- bare Cu(100) slab, surface Cu atom (bonded to 8 Cu, and to F of the adsorbate; 0.1 Å above the adsorbate-free surface's top heavy atom; one of 4 alike) beside reacted XeF2 (split into Xe (on Cu) and 2 × F (on Cu)), adsorbed at an areal density of 0.99/nm²: PBEsol ΔSCF on r2SCAN+rVV10 geometries (remark: its lab check passed, but had no case like this; other products may be lower) BE(Cu 2p3/2) relative to the Fermi edge with single-line experimental calibration 932.18 eV, Cu 2p3/2 chemical shift referenced to the substrate's own Cu 2p3/2 line -0.63 eV
- bare, unpassivated (111) Cu2O, surface Cu atom (bonded to O; 3.2 Å below the adsorbate-free surface's top heavy atom; one of 6 alike) beside reacted AlMe3 (split into CH3Al (on O), CH3 (on O) and CH3CuO (with CuO from the slab, with no bond to the surface)), adsorbed at an areal density of 0.81/nm²: PBEsol ΔSCF on r2SCAN+rVV10 geometries (remark: its lab check passed, but had no case like this; another termination may be more stable; the surface is metastable, as it has a lower form; includes a rearrangement of the slab; its calibration, in a metal, may not carry over; other products may be lower; less sure for a transition metal in a compound) Cu 2p3/2 core-level binding energy (CLBE, from the surface's pre-adsorption vacuum level, aligned to one measured peak) 937.31 eV